compound & space group & theory & calculated band gap [eV] \\
\hline
monoclinic Na2AsS3 & C2/m, monoclinic & hybrid DFT (HSE06) & 3.06 \\
monoclinic C4H15NO12Si5 & P21, monoclinic & hybrid DFT (HSE06) & 7.34 \\
triclinic V5O12 & P1, triclinic & r2SCAN+U & 1.01 \\
rhombohedral SrCa2Ag2Sn2 & R-3m, rhombohedral & hybrid DFT (HSE06) & 0.00 \\
cubic Sr2BiInO6 & Pn-3, cubic & hybrid DFT (HSE06) & 2.02 \\
monoclinic Mg2MnTaO6 & P21/m, monoclinic & r2SCAN+U & 0.97 \\
monoclinic Ag2Cr3TaS8 & Pm, monoclinic & hybrid DFT (HSE06) & 0.00 \\
monoclinic ZrFe2Pd8 & C2/m, monoclinic & DFT (r2SCAN) & 0.00 \\